Relaxed structures from a DFT study of these cases:
- the Ni-O pair (Ni on Ru's site and interstitial O) in Ru (P63/mmc); 96-site supercell
- Ni on Ru's site in Ru (P63/mmc); 96-site supercell
- interstitial O in Ru (P63/mmc); 96-site supercell

They can include metastable forms, forms that only their symmetry keeps from distorting, and reference structures, such as a clean host or a free molecule. Many lattices were held, and may come from another functional. Learned potentials proposed many of the starting structures, and made any amorphous part.

A supercell with Ni in place of Ru (1 Ni and 95 Ru atoms), relaxed in r2SCAN:
96
Lattice="10.8325 0 0 -5.4162 9.3812 0 0 0 12.8055" pbc="T T T"
Ni 0 1.564 1.067
Ru 2.7 1.562 1.067
Ru 5.416 1.565 1.067
Ru 8.132 1.562 1.067
Ru -1.349 3.902 1.067
Ru 1.349 3.902 1.067
Ru 4.063 3.909 1.067
Ru 6.77 3.909 1.067
Ru -2.709 6.254 1.067
Ru 0 6.258 1.067
Ru 2.709 6.254 1.067
Ru 5.416 6.254 1.067
Ru -4.065 8.607 1.067
Ru -1.351 8.598 1.067
Ru 1.351 8.598 1.067
Ru 4.065 8.607 1.067
Ru 1.339 0.79 3.198
Ru 4.064 0.782 3.199
Ru 6.768 0.782 3.199
Ru 9.493 0.79 3.198
Ru 0 3.11 3.198
Ru 2.708 3.127 3.196
Ru 5.416 3.128 3.203
Ru 8.125 3.127 3.196
Ru -1.355 5.474 3.199
Ru 1.355 5.474 3.199
Ru 4.063 5.472 3.203
Ru 6.77 5.472 3.203
Ru -2.707 7.816 3.199
Ru 0 7.818 3.203
Ru 2.707 7.816 3.199
Ru 5.416 7.818 3.196
Ru 0 1.564 5.336
Ru 2.707 1.56 5.329
Ru 5.416 1.563 5.336
Ru 8.126 1.56 5.329
Ru -1.35 3.909 5.329
Ru 1.35 3.909 5.329
Ru 4.06 3.908 5.334
Ru 6.773 3.908 5.334
Ru -2.708 6.254 5.336
Ru 0 6.253 5.334
Ru 2.708 6.254 5.336
Ru 5.416 6.257 5.334
Ru -4.06 8.603 5.329
Ru -1.355 8.6 5.334
Ru 1.355 8.6 5.334
Ru 4.06 8.603 5.329
Ru 1.355 0.781 7.47
Ru 4.06 0.783 7.47
Ru 6.773 0.783 7.47
Ru 9.478 0.781 7.47
Ru 0 3.128 7.47
Ru 2.706 3.126 7.47
Ru 5.416 3.127 7.47
Ru 8.126 3.126 7.47
Ru -1.354 5.47 7.47
Ru 1.354 5.47 7.47
Ru 4.062 5.472 7.47
Ru 6.77 5.472 7.47
Ru -2.71 7.819 7.47
Ru 0 7.818 7.47
Ru 2.71 7.819 7.47
Ru 5.416 7.82 7.47
Ru 0 1.564 9.604
Ru 2.707 1.56 9.61
Ru 5.416 1.563 9.604
Ru 8.126 1.56 9.61
Ru -1.35 3.909 9.61
Ru 1.35 3.909 9.61
Ru 4.06 3.908 9.605
Ru 6.773 3.908 9.605
Ru -2.708 6.254 9.604
Ru 0 6.253 9.606
Ru 2.708 6.254 9.604
Ru 5.416 6.257 9.605
Ru -4.06 8.603 9.61
Ru -1.355 8.6 9.606
Ru 1.355 8.6 9.606
Ru 4.06 8.603 9.61
Ru 1.339 0.79 11.742
Ru 4.064 0.782 11.741
Ru 6.768 0.782 11.741
Ru 9.493 0.79 11.742
Ru 0 3.11 11.742
Ru 2.708 3.127 11.744
Ru 5.416 3.128 11.737
Ru 8.125 3.127 11.744
Ru -1.355 5.474 11.741
Ru 1.355 5.474 11.741
Ru 4.063 5.472 11.737
Ru 6.77 5.472 11.737
Ru -2.707 7.816 11.741
Ru 0 7.818 11.737
Ru 2.707 7.816 11.741
Ru 5.416 7.818 11.744

A supercell with Ni in place of Ru and interstitial O (1 Ni, 1 O and 95 Ru atoms), relaxed in r2SCAN:
97
Lattice="10.8325 0 0 -5.4162 9.3812 0 0 0 12.8055" pbc="T T T"
Ru 2.717 1.557 1.094
Ru 5.416 1.559 1.067
Ru 8.115 1.557 1.094
Ru -1.353 3.92 1.094
Ru 1.353 3.92 1.094
Ru 4.061 3.908 1.07
Ru 6.771 3.908 1.07
Ru -2.704 6.256 1.067
Ru 0 6.251 1.067
Ru 2.704 6.256 1.067
Ru 5.416 6.255 1.07
Ru -4.052 8.595 1.094
Ru -1.356 8.601 1.067
Ru 1.356 8.601 1.067
Ru 4.052 8.595 1.094
Ni 0 1.564 1.454
Ru 4.061 0.784 3.206
Ru 6.772 0.784 3.206
Ru 2.707 3.127 3.201
Ru 5.416 3.128 3.204
Ru 8.125 3.127 3.201
Ru -1.355 5.47 3.206
Ru 1.355 5.47 3.206
Ru 4.063 5.472 3.204
Ru 6.769 5.472 3.204
Ru -2.711 7.818 3.206
Ru 0 7.818 3.195
Ru 2.711 7.818 3.206
Ru 5.416 7.819 3.201
Ru 1.394 0.759 3.272
Ru 9.439 0.759 3.272
Ru 0 3.173 3.272
Ru 0 1.564 5.332
Ru 5.416 1.565 5.337
Ru 4.063 3.909 5.335
Ru 6.769 3.909 5.335
Ru -2.709 6.253 5.337
Ru 0 6.254 5.328
Ru 2.709 6.253 5.337
Ru 5.416 6.253 5.335
Ru -1.355 8.6 5.328
Ru 1.355 8.6 5.328
Ru 2.719 1.565 5.352
Ru 8.113 1.565 5.352
Ru -1.361 3.918 5.352
Ru 1.361 3.918 5.352
Ru -4.058 8.589 5.352
Ru 4.058 8.589 5.352
Ru 1.36 0.778 7.469
Ru 4.068 0.779 7.469
Ru 6.764 0.779 7.469
Ru 9.472 0.778 7.469
Ru 0 3.134 7.469
Ru 2.713 3.13 7.456
Ru 5.416 3.128 7.471
Ru 8.12 3.13 7.456
Ru -1.355 5.479 7.469
Ru 1.355 5.479 7.469
Ru 4.063 5.472 7.471
Ru 6.769 5.472 7.471
Ru -2.703 7.814 7.469
Ru 0 7.818 7.463
Ru 2.703 7.814 7.469
Ru 5.416 7.812 7.456
Ru 0 1.564 9.564
Ru 2.728 1.572 9.586
Ru 5.416 1.564 9.603
Ru 8.105 1.572 9.586
Ru -1.371 3.922 9.586
Ru 1.371 3.922 9.586
Ru 4.062 3.908 9.598
Ru 6.771 3.908 9.598
Ru -2.709 6.254 9.603
Ru 0 6.261 9.601
Ru 2.709 6.254 9.603
Ru 5.416 6.255 9.598
Ru -4.059 8.579 9.586
Ru -1.348 8.596 9.601
Ru 1.348 8.596 9.601
Ru 4.059 8.579 9.586
Ru 1.485 0.706 11.64
Ru 9.347 0.706 11.64
Ru 0 3.279 11.64
Ru 4.062 0.787 11.739
Ru 6.77 0.787 11.739
Ru 2.714 3.131 11.746
Ru 5.416 3.125 11.741
Ru 8.118 3.131 11.746
Ru -1.359 5.469 11.739
Ru 1.359 5.469 11.739
Ru 4.061 5.473 11.741
Ru 6.772 5.473 11.741
Ru -2.713 7.815 11.739
Ru 0 7.818 11.74
Ru 2.713 7.815 11.739
Ru 5.416 7.811 11.746
O 0 1.564 12.51

A supercell with Ni in place of Ru and interstitial O (1 Ni, 1 O and 95 Ru atoms), relaxed in r2SCAN:
97
Lattice="10.8325 0 0 -5.4162 9.3812 0 0 0 12.8055" pbc="T T T"
O 1.217 0.861 0.536
Ru 5.423 1.556 1.068
Ru 8.101 1.564 1.072
Ni -0.253 1.71 1.115
Ru -1.366 3.929 1.072
Ru 1.35 3.913 1.069
Ru 4.052 3.91 1.073
Ru 6.767 3.911 1.065
Ru -2.698 6.252 1.068
Ru -0.007 6.254 1.069
Ru 2.709 6.254 1.066
Ru 5.41 6.263 1.073
Ru -1.345 8.594 1.073
Ru 1.351 8.605 1.069
Ru 4.057 8.6 1.069
Ru 2.845 1.647 1.188
Ru -4.066 8.439 1.188
Ru 1.348 0.786 3.247
Ru 4.094 0.774 3.23
Ru 6.772 0.782 3.205
Ru 9.473 0.782 3.227
Ru -0.003 3.132 3.227
Ru 5.423 3.13 3.211
Ru 8.118 3.131 3.201
Ru 2.706 3.152 3.233
Ru -1.353 5.471 3.205
Ru 1.356 5.476 3.208
Ru 4.063 5.472 3.207
Ru 6.771 5.465 3.211
Ru -2.685 7.794 3.23
Ru 0 7.818 3.213
Ru 2.706 7.815 3.208
Ru 5.394 7.807 3.233
Ru -0.007 1.568 5.326
Ru 2.713 1.562 5.334
Ru 5.425 1.566 5.343
Ru 8.118 1.563 5.338
Ru -1.357 3.914 5.338
Ru 1.349 3.915 5.333
Ru 4.066 3.913 5.34
Ru 6.773 3.907 5.342
Ru -2.706 6.246 5.343
Ru 5.415 6.249 5.34
Ru 0 6.253 5.336
Ru 2.708 6.254 5.339
Ru -4.059 8.596 5.334
Ru -1.348 8.596 5.346
Ru 1.355 8.6 5.336
Ru 4.054 8.601 5.333
Ru 1.352 0.783 7.46
Ru 4.071 0.779 7.466
Ru 6.771 0.783 7.471
Ru 9.468 0.779 7.464
Ru -0.002 3.138 7.464
Ru 2.706 3.136 7.455
Ru 5.416 3.128 7.479
Ru 8.124 3.127 7.475
Ru -1.355 5.471 7.471
Ru 1.353 5.473 7.469
Ru 4.061 5.473 7.471
Ru 6.769 5.472 7.479
Ru -2.701 7.812 7.466
Ru 0.003 7.816 7.47
Ru 2.707 7.818 7.469
Ru 5.408 7.815 7.455
Ru -0.044 1.589 9.546
Ru 2.751 1.589 9.547
Ru -4.063 8.55 9.547
Ru 5.415 1.562 9.602
Ru 8.121 1.561 9.608
Ru -1.354 3.913 9.608
Ru 1.351 3.917 9.601
Ru 4.056 3.912 9.601
Ru 6.77 3.909 9.613
Ru -2.707 6.256 9.602
Ru -0.001 6.255 9.61
Ru 2.706 6.255 9.607
Ru 5.41 6.258 9.601
Ru -1.349 8.597 9.599
Ru 1.353 8.6 9.61
Ru 4.054 8.598 9.601
Ru 1.345 0.787 11.437
Ru 4.064 0.787 11.723
Ru 6.765 0.786 11.74
Ru 9.473 0.798 11.718
Ru -0.017 3.123 11.718
Ru 2.71 3.132 11.722
Ru 5.409 3.127 11.74
Ru 8.121 3.129 11.744
Ru -1.36 5.475 11.74
Ru 1.352 5.472 11.741
Ru 4.064 5.471 11.742
Ru 6.767 5.479 11.74
Ru -2.712 7.814 11.723
Ru -0.004 7.82 11.739
Ru 2.707 7.819 11.741
Ru 5.413 7.813 11.722

A supercell with Ni in place of Ru and interstitial O (1 Ni, 1 O and 95 Ru atoms), relaxed in r2SCAN:
97
Lattice="10.8325 0 0 -5.4162 9.3812 0 0 0 12.8055" pbc="T T T"
Ni 0 1.564 1.113
Ru 2.735 1.577 1.104
Ru 5.416 1.564 1.071
Ru 8.098 1.577 1.104
Ru -1.379 3.925 1.104
Ru 1.379 3.925 1.104
Ru 4.064 3.91 1.077
Ru 6.768 3.91 1.077
Ru -2.708 6.254 1.071
Ru 0 6.266 1.075
Ru 2.708 6.254 1.071
Ru 5.416 6.252 1.077
Ru -4.061 8.569 1.104
Ru -1.344 8.594 1.075
Ru 1.344 8.594 1.075
Ru 4.061 8.569 1.104
Ru 1.344 0.788 3.201
Ru 4.073 0.778 3.206
Ru 6.759 0.778 3.206
Ru 9.488 0.788 3.201
Ru 0 3.116 3.201
Ru 2.715 3.131 3.205
Ru 5.416 3.127 3.205
Ru 8.117 3.131 3.205
Ru -1.356 5.484 3.206
Ru 1.356 5.484 3.206
Ru 4.063 5.472 3.205
Ru 6.77 5.472 3.205
Ru -2.699 7.81 3.206
Ru 0 7.818 3.213
Ru 2.699 7.81 3.206
Ru 5.416 7.81 3.205
Ru 0 1.564 5.326
Ru 2.721 1.566 5.317
Ru 5.416 1.564 5.339
Ru 8.112 1.566 5.317
Ru -1.363 3.919 5.317
Ru 1.363 3.919 5.317
Ru 4.064 3.91 5.334
Ru 6.769 3.91 5.334
Ru -2.709 6.254 5.339
Ru 0 6.256 5.344
Ru 2.709 6.254 5.339
Ru 5.416 6.253 5.334
Ru -4.058 8.587 5.317
Ru -1.352 8.598 5.344
Ru 1.352 8.598 5.344
Ru 4.058 8.587 5.317
Ru 1.417 0.745 7.387
Ru 9.415 0.745 7.387
Ru 0 3.2 7.387
Ru 4.062 0.785 7.467
Ru 6.771 0.785 7.467
Ru 2.713 3.13 7.461
Ru 5.416 3.129 7.475
Ru 8.119 3.13 7.461
Ru -1.357 5.47 7.467
Ru 1.357 5.47 7.467
Ru 4.064 5.472 7.475
Ru 6.769 5.472 7.475
Ru -2.712 7.816 7.467
Ru 0 7.818 7.482
Ru 2.712 7.816 7.467
Ru 5.416 7.812 7.461
Ru 0 1.564 9.22
Ru 2.713 1.555 9.585
Ru 5.416 1.56 9.607
Ru 8.12 1.555 9.585
Ru -1.349 3.917 9.585
Ru 1.349 3.917 9.585
Ru 4.057 3.906 9.608
Ru 6.775 3.906 9.608
Ru 0 6.248 9.61
Ru -2.705 6.256 9.607
Ru 2.705 6.256 9.607
Ru 5.416 6.26 9.608
Ru -4.052 8.6 9.585
Ru -1.359 8.603 9.61
Ru 1.359 8.603 9.61
Ru 4.052 8.6 9.585
O 0 1.564 11.092
Ru 4.063 0.789 11.743
Ru 6.77 0.789 11.743
Ru 2.714 3.131 11.749
Ru 5.416 3.125 11.736
Ru 8.118 3.131 11.749
Ru -1.361 5.469 11.743
Ru 1.361 5.469 11.743
Ru 4.061 5.473 11.736
Ru 6.772 5.473 11.736
Ru -2.714 7.813 11.743
Ru 0 7.818 11.734
Ru 2.714 7.813 11.743
Ru 5.416 7.811 11.749
Ru 1.499 0.698 11.879
Ru 9.334 0.698 11.879
Ru 0 3.294 11.879

A supercell with Ni in place of Ru and interstitial O (1 Ni, 1 O and 95 Ru atoms), relaxed in r2SCAN:
97
Lattice="10.8325 0 0 -5.4162 9.3812 0 0 0 12.8055" pbc="T T T"
Ni 0.008 1.552 1.085
Ru 2.692 1.564 1.064
Ru 5.42 1.567 1.065
Ru 8.118 1.556 1.089
Ru 1.364 3.902 1.093
Ru 4.063 3.903 1.066
Ru 6.767 3.902 1.091
Ru -2.708 6.266 1.09
Ru -0.003 6.264 1.089
Ru 2.704 6.252 1.065
Ru 5.42 6.251 1.066
Ru -4.061 8.603 1.066
Ru -1.351 8.593 1.065
Ru 1.349 8.6 1.065
Ru 4.068 8.61 1.064
Ru -1.333 3.893 1.447
Ru 1.338 0.786 3.2
Ru 4.063 0.782 3.188
Ru 6.769 0.779 3.204
Ru 9.494 0.783 3.204
Ru 2.71 3.127 3.2
Ru 5.417 3.13 3.206
Ru 1.362 5.478 3.208
Ru 4.063 5.473 3.199
Ru 6.763 5.476 3.212
Ru -2.709 7.816 3.202
Ru 0.002 7.816 3.204
Ru 2.71 7.816 3.194
Ru 5.415 7.816 3.192
Ru 0.07 3.077 3.28
Ru 8.063 3.089 3.276
Ru -1.358 5.54 3.275
Ru 0.002 1.549 5.348
Ru 8.123 1.547 5.342
Ru 2.707 1.559 5.325
Ru 5.414 1.563 5.329
Ru -1.352 3.908 5.338
Ru 1.364 3.916 5.344
Ru 4.059 3.909 5.334
Ru 6.759 3.912 5.348
Ru -2.719 6.264 5.348
Ru 0.009 6.263 5.344
Ru 2.71 6.256 5.337
Ru 5.413 6.258 5.335
Ru -4.06 8.602 5.329
Ru -1.355 8.602 5.325
Ru 1.356 8.599 5.332
Ru 4.059 8.599 5.329
Ru 1.361 0.777 7.465
Ru 4.06 0.783 7.461
Ru 6.765 0.778 7.465
Ru 9.477 0.774 7.461
Ru 0.005 3.124 7.468
Ru 2.714 3.123 7.464
Ru 5.408 3.125 7.465
Ru 8.121 3.123 7.466
Ru -1.354 5.479 7.467
Ru 1.361 5.475 7.462
Ru 4.061 5.474 7.469
Ru 6.764 5.477 7.462
Ru -2.71 7.828 7.464
Ru 0.001 7.827 7.463
Ru 2.71 7.819 7.468
Ru 5.416 7.82 7.467
Ru 0.001 1.535 9.572
Ru 8.121 1.533 9.576
Ru 2.714 1.557 9.603
Ru 5.407 1.56 9.595
Ru -1.352 3.908 9.571
Ru 1.375 3.918 9.582
Ru 4.058 3.908 9.601
Ru 6.744 3.919 9.571
Ru -2.732 6.274 9.569
Ru 0.022 6.273 9.57
Ru 2.708 6.256 9.596
Ru 5.414 6.258 9.597
Ru -4.059 8.601 9.605
Ru -1.355 8.61 9.598
Ru 1.355 8.6 9.602
Ru 4.059 8.6 9.601
Ru 0.165 3.026 11.627
Ru 7.964 3.033 11.618
Ru -1.355 5.66 11.614
Ru 1.337 0.777 11.735
Ru 4.065 0.783 11.744
Ru 6.772 0.777 11.736
Ru 9.489 0.78 11.73
Ru 2.711 3.136 11.742
Ru 5.414 3.136 11.733
Ru 1.36 5.477 11.735
Ru 4.062 5.469 11.738
Ru 6.766 5.476 11.731
Ru -2.716 7.818 11.737
Ru 0.009 7.816 11.733
Ru 2.706 7.818 11.742
Ru 5.419 7.818 11.744
O -1.352 3.91 12.378

A supercell with Ni in place of Ru and interstitial O (1 Ni, 1 O and 95 Ru atoms), relaxed in r2SCAN:
97
Lattice="10.8325 0 0 -5.4162 9.3812 0 0 0 12.8055" pbc="T T T"
O -1.058 2.174 0.371
Ru 8.012 1.496 1.085
Ru 2.738 1.556 1.079
Ru 5.414 1.563 1.068
Ru 1.38 3.915 1.082
Ru 4.06 3.904 1.065
Ru 6.745 3.924 1.073
Ru -1.352 4.04 1.085
Ru -0.011 6.247 1.068
Ru -2.709 6.256 1.068
Ru 2.696 6.261 1.062
Ru 5.42 6.258 1.065
Ru -4.041 8.577 1.079
Ru -1.349 8.596 1.07
Ru 1.355 8.612 1.068
Ru 4.07 8.574 1.082
Ni 0.27 1.408 1.278
Ru 4.079 0.776 3.212
Ru 6.772 0.78 3.212
Ru 9.5 0.773 3.216
Ru 0.018 3.113 3.216
Ru 2.717 3.122 3.201
Ru 5.419 3.126 3.208
Ru 8.133 3.122 3.204
Ru -1.351 5.472 3.212
Ru 1.36 5.469 3.206
Ru 4.065 5.471 3.2
Ru 6.772 5.471 3.208
Ru -2.695 7.806 3.212
Ru 0.008 7.813 3.204
Ru 2.714 7.814 3.206
Ru 5.425 7.812 3.201
Ru 1.407 0.751 3.281
Ru 0.011 1.557 5.335
Ru 5.422 1.56 5.34
Ru 8.132 1.56 5.331
Ru -1.347 3.904 5.331
Ru 1.357 3.906 5.329
Ru 4.066 3.909 5.336
Ru 6.778 3.904 5.332
Ru 2.715 6.25 5.336
Ru -2.703 6.251 5.34
Ru 0.009 6.252 5.336
Ru 5.418 6.251 5.336
Ru -1.346 8.595 5.338
Ru 1.36 8.592 5.336
Ru 4.066 8.598 5.329
Ru 2.733 1.564 5.357
Ru -4.05 8.578 5.357
Ru 1.361 0.778 7.475
Ru 4.065 0.777 7.474
Ru 6.771 0.779 7.463
Ru 9.481 0.778 7.467
Ru 0.004 3.127 7.467
Ru 2.711 3.126 7.467
Ru 5.418 3.129 7.47
Ru 8.127 3.126 7.468
Ru -1.352 5.473 7.463
Ru 1.359 5.47 7.47
Ru 4.063 5.472 7.473
Ru 6.769 5.47 7.47
Ru -2.703 7.818 7.474
Ru 0.002 7.817 7.469
Ru 2.713 7.814 7.47
Ru 5.418 7.816 7.467
Ru 0.001 1.563 9.592
Ru 2.704 1.565 9.614
Ru 5.406 1.565 9.596
Ru 8.11 1.559 9.589
Ru -1.358 3.924 9.589
Ru 1.359 3.914 9.597
Ru 4.056 3.909 9.604
Ru 6.761 3.914 9.595
Ru -2.715 6.262 9.596
Ru -0.002 6.26 9.599
Ru 2.704 6.257 9.604
Ru 5.413 6.26 9.604
Ru -4.066 8.602 9.614
Ru -1.358 8.601 9.611
Ru 1.348 8.598 9.599
Ru 4.06 8.592 9.597
Ru 9.441 0.745 11.681
Ru 4.054 0.786 11.741
Ru 6.732 0.778 11.709
Ru 2.697 3.129 11.739
Ru 5.406 3.134 11.734
Ru 0.014 3.178 11.681
Ru 8.066 3.161 11.688
Ru -1.37 5.508 11.709
Ru 1.345 5.464 11.734
Ru 4.055 5.477 11.738
Ru 6.759 5.478 11.734
Ru -2.716 7.822 11.741
Ru 0.002 7.817 11.737
Ru 2.711 7.83 11.734
Ru 5.409 7.826 11.739
Ru 1.346 0.786 11.752
